Simulation summary

We ran DFT-PBEsol on monoclinic P3STe2Y6 (C2/m) and found that its density of states N(E) averaged over approximately E_F ± 0.4 eV is 0.336 states/eV per atom, its Hill-averaged shear modulus G_H is 51.33 GPa, its Young's modulus (Voigt–Reuss–Hill average) is 127.6 GPa, its max. Γ phonon freq. (computed cell) is 324.0 cm⁻¹, its excess enthalpy over a mechanical mixture of R-3m Y2PTe and R-3m Y2PS is 32.66 meV per atom and its Poisson's ratio ν_H in the Hill approximation is 0.242.
We ran r2SCAN+D3(BJ) on orthorhombic AgC4N4Pt (Cmcm) and found that its density of states N(E) averaged over approximately E_F ± 0.4 eV is 0.280 states/eV per atom.
When monoclinic Hf3NbPd8 (C2/m) (on the lattice of NbV3Pd8) is calculated with DFT (LDA), the density of states N(E) averaged over approximately E_F ± 0.4 eV is 0.539 states/eV per atom.
When 312 MAX phase C2GeTi3 is calculated with HSE12, the density of states N(E) averaged over approximately E_F ± 0.4 eV is 0.238 states/eV per atom.
When rhombohedral AsHgSb (R3m) is calculated with r2SCAN-L, the density of states N(E) averaged over approximately E_F ± 0.4 eV is 0.285 states/eV per atom.
When hexagonal Co6GaSn4Zn (P6/mmm) is calculated with HSE12s, the density of states N(E) averaged over approximately E_F ± 0.4 eV is 0.297 states/eV per atom, the spin polarization near the Fermi level is 2.74 % and the largest local magnetic moment (spin contribution) is 2.051 μB.
We ran DFT-PBEsol on orthorhombic Au5Cr (Cmmm) (-0.75% biaxial strain in the (001) plane) and found that its density of states N(E) averaged over approximately E_F ± 0.4 eV is 0.416 states/eV per atom, its max. Γ phonon freq. (computed cell) is 193.1 cm⁻¹, its largest local magnetic moment (spin contribution) is 3.662 μB, its energy difference ΔE with respect to the unstrained lattice is 0.495 meV per atom and its mean in-plane normal stress in the tension-positive convention is -0.863 GPa.
When rhombohedral B6C (R-3m) is calculated with DFT-PBEsol, the density of states N(E) averaged over approximately E_F ± 0.4 eV is 0.157 states/eV per atom.